| crystal | space group | case | functional | remark | result |
|---|---|---|---|---|---|
| trigonal Cd1 Cl6 Cs1 Sc1 | P312 | - | r2SCAN meta-GGA | - | volume 33.7 Å³ per atom |
| GeSiC2 | P-4m2 | - | r2SCAN meta-GGA | - | volume 11.1 Å³ per atom |
| rhombohedral Cd1 Ga4 P4 Se1 | R3m | in the CdGa4As4Se lattice | M08-SO | - | calculated band gap 3.25 eV |
| monoclinic Ga2 In1 N4 Sc1 | Cm | - | DFT (PBEsol) | - | volume 10.8 Å³ per atom |
| monoclinic Cd2 Sn1 Te4 Tl2 | C2/m | - | PET-OMAD-S (machine-learned potential) | - | volume 31.7 Å³ per atom |
| tetragonal Ag1 Cu2 Mg1 | P4/mmm | - | HSE06 hybrid DFT | doubtful: it includes the strain energy of another functional's geometry | energy of formation -0.06 eV per atom |
| FePdPt2 | P4/mmm | -1.5% uniaxial strain along [110] | r2SCAN meta-GGA | without LO-TO splitting | top optical phonon 215 cm⁻¹ |
| orthorhombic In1 La2 Zn1 | Pmm2 | - | SOGGA | - | volume 26.1 Å³ per atom |
| KB3S5 | P1 | +1.2% uniaxial strain along [010] | BEEF-vdW | - | volume 21.7 Å³ per atom |
| tetragonal ordered ZrIn0.5Al0.5 | P4/mmm | +1% (100) biaxial strain | r2SCAN meta-GGA | - | lattice constant c 8.793 Å; density 6.458 g/cm³; mean distance to the nearest neighbour 2.998 Å; shortest distance from Zr to its first shell of neighbours 2.979 Å; longest distance from Zr to its first shell of neighbours 3.213 Å; strain normal to the (100) plane -0.601 % |
| Cd3HgSTe3 | R3m | - | AM05 | doubtful: it includes the strain energy of another functional's geometry | energy of formation -0.35 eV per atom |
| Si5C | P3m1 | -0.8% biaxial strain in the (0001) plane | r2SCAN+rVV10 | - | volume 16.5 Å³ per atom |